formula, symmetry, method, mean Ti–neighbor distance (15 nearest neighbors) [angstrom]
Cd1 Cu1 Mg2 Si2 Ti1 Zn2, Amm2, r²SCAN, 3.019